DFT results

crystal; space group; case; method; remark; result
NbTi3O8; P2/m; -0.5% biaxial strain in the (010) plane; SevenNet-l3i5 (machine-learned potential); -; cell volume per atom 11.0 Å³/atom
ZrSi2O6; C222; +4.5% biaxial strain in the (001) plane, other dimensions held; DFT-PBE; -; calculated smallest direct gap 4.828 eV
NbWS3Te; P3m1; -; TPSS; doubtful: it includes the strain energy of another functional's geometry; formation energy per atom -0.68 eV atom⁻¹
CsAuCuCl3; Ama2; -; DFT-PBE; without LO-TO splitting; top zone-centre optical mode 285 cm-1
In3Cu5O4; Pm; -; DFT-PBEsol; -; electronic density of states near the Fermi level (within about 0.4 eV) 0.122 states/eV per atom
CaGa2As2; R-3m; +2% uniaxial strain along [11-20]; DFT-PBE; -; calculated energy gap 0.00 eV
GaAlN2; P3m1; +2% biaxial strain in the (0001) plane; GLLB-SC; -; calculated smallest direct gap 3.905 eV
CaHCl; P6_3/mmc; -; RPBE; -; calculated energy gap 3.93 eV
TaCo2; Fd-3m; -0.5% biaxial strain in the (111) plane; PET-OMat-S (machine-learned potential); -; "E(ε) − E(0) 0.834 meV/atom; average of the two in-plane principal stresses (tension taken as positive) -2.177 GPa"
HfMoN2; P4/mmm; -; revTPSS; -; "electronic density of states near the Fermi level (within about 0.2 eV) 0.629 states/eV per atom; Fermi velocity averaged over the Fermi surface 5.112 10⁵ m/s"
Mg2ZnO3; Immm; +4.5% biaxial strain in the (001) plane; DFT-PBEsol; -; total (electronic + ionic) dielectric constant 20.7
Mg3SeTe2; P3m1; -; PET-OMAD-S+D3(BJ) (machine-learned potential); -; elastic modulus C44 8.58 GPa